Simulation summary

HfSn3S4Se4 (P3m1), neutral Sn vacancy (site 1 of 3), 36-atom cell, from the pure elements
functional: PET-OMat-S+D3(BJ) (machine-learned potential)
E$_{f}$: 2.2 eV

Mg$_{3}$Sn$_{5}$O$_{8}$ (Pm), neutral O vacancy defect (VO) (site 4 of 8), 32-atom supercell, elemental reference states
functional: rVV10
E$_{f}$: 4.3 eV

CrPO$_{5}$ (Cc), neutral O vacancy defect (VO) (site 2 of 5), 28-atom supercell, elemental reference states
functional: r2SCAN+rVV10
remark: doubtful: it includes the strain energy of another functional's geometry
E$_{f}$: 2.9 eV

MgLa14Bi (P4/mmm), neutral La vacancy (site 2 of 5), 32-atom cell, from the pure elements
functional: DFT-LDA
remark: doubtful: it includes the strain energy of another functional's geometry
E$_{f}$: 1.9 eV